Simulation summary

crystal, space group, system, method, remark, result
MgCdZn2O4, Amm2, -, PET-OMAD-S (machine-learned potential), -, bulk modulus B 113 GPa
tetragonal InAl2PAs2, "I-4m2, No. 119", uniaxial strain ε = -1% along [110], M05, -, calculated E_g 2.88 eV
A15 V3Au, Pm-3n, -, PET-OMAD-S (machine-learned potential), -, VRH shear modulus G 69.93 GPa; Young's modulus (Voigt–Reuss–Hill average) 187.4 GPa; single-crystal elastic constant C11 340.1 GPa; single-crystal elastic constant C12 123.0 GPa; single-crystal elastic constant C44 51.72 GPa; VRH Poisson's ratio 0.340
rhombohedral BaSr8As6, "R-3, No. 148", -, DFT-LDA, -, directionally averaged hole effective mass (harmonic mean) 0.250 mₑ
cubic V6PdSb, "Pm-3, No. 200", -, PBEsol+SOC, -, average DOS within approximately ±0.2 eV of the Fermi level 1.652 states/eV per atom; highest spin magnetic moment among all atomic sites 0.196 μ_B; maximum absolute local orbital moment 0.007 μ_B
cubic CuNi3In4, "Im-3m, No. 229", -, GGA-PBEsol, -, lowest Γ-point phonon frequency excluding acoustic modes (imaginary reported as negative) 21.69 1/cm
orthorhombic GePtS2Se2, "Imm2, No. 44", -, GGA-PBEsol, -, E_f -0.37 eV atom⁻¹
tetragonal ScTaAg8, "P4/m, No. 83", -, OFR2, -, cell volume per atom 17.0 Å³ per atom
tetragonal SrRhNiGa2, "I-4m2, No. 119", -, PET-OMat-S (machine-learned potential), -, bulk modulus B 69 GPa
orthorhombic PdMn3B2, "Fmm2, No. 42", -, MACE-MPA-0 (machine-learned potential), -, cell volume per atom 9.8 Å³ per atom
monoclinic Al4N3P, "Pm, No. 6", +3% isotropic strain within the (001) plane, PET-OMAD-S (machine-learned potential), without LO-TO splitting, highest-frequency Γ mode without LO–TO splitting 679 1/cm
cubic CoPdAs, "F-43m, No. 216", using the RuPdAs cell parameters, r2SCAN+rVV10, "doubtful: the cells may be in different spin or electronic states, so their differences needn't come from the stated change", average DOS within approximately ±0.2 eV of the Fermi level 0.669 states/eV per atom; Fermi velocity averaged over the Fermi surface 5.379 10⁵ m/s